Simulation summary

monoclinic ZnCd2Al3Bi3S3 (Cm, monoclinic) was studied in DFT-r2SCAN, where its density equals 5.475 g/cm³, its mean distance to the nearest neighbour equals 2.469 Å, its lattice constant a equals 7.461 Å, its lattice constant b equals 12.95 Å, its lattice constant c equals 7.305 Å and its β of the conventional cell equals 109.9 °.

rhombohedral BeCd3S2Te2 (R3m, rhombohedral) was studied in DFT-PBEsol, where its elastic constant C44 equals 14.04 GPa, its Poisson's ratio (Hill average) equals 0.348, its longitudinal speed of sound in a polycrystal equals 3.829 km/s, its transverse speed of sound in a polycrystal equals 1.849 km/s and its elastic Debye temperature equals 208.4 K.

Li2TaNb5O16 (P1) was studied in vdW-DF2, where its formation energy equals -3.07 eV per atom.

Within MACE-MPA-0 (machine-learned potential), cubic TiFeIrZn (F-43m, cubic) is found to have a lowest optical phonon at the zone centre (negative if imaginary) of 169.4 cm⁻¹.

Within BEEF-vdW, LuGeNO2 (Imma) is found to have a lowest optical phonon at the zone centre (negative if imaginary) of -153.5 cm⁻¹.

cubic BAs (uniaxial strain ∥ [110]: -0.8%) was studied in PET-OMat-S (machine-learned potential), where its lowest optical phonon at the zone centre (negative if imaginary) equals 687.5 cm⁻¹.

monoclinic W3TiN4 (Pm, monoclinic) was studied in r2SCAN+SOC, where its volume equals 11.5 Å³ per atom.

Within DFT-PBEsol, MgCrTeO6 (P312) is found to have a bulk modulus of 129 GPa.